DFT results

orthorhombic Rb<sub>2</sub>O<sub>2</sub> [Immm] was studied in DFT-r2SCAN, where its smallest oxygen–oxygen separation d<sub>min</sub> equals 1.51 Å and its minimum rubidium–oxygen bond distance d<sub>min</sub> equals 2.81 Å.

Within DFT-r2SCAN, tetragonal Sr<sub>2</sub>Ir<sub>3</sub>PdSi<sub>4</sub> [P-4m2] is found to have a minimum iridium–silicon bond distance d<sub>min</sub> of 2.45 Å, a minimum palladium–silicon bond distance d<sub>min</sub> of 2.46 Å and a minimum strontium–iridium bond distance d<sub>min</sub> of 3.23 Å.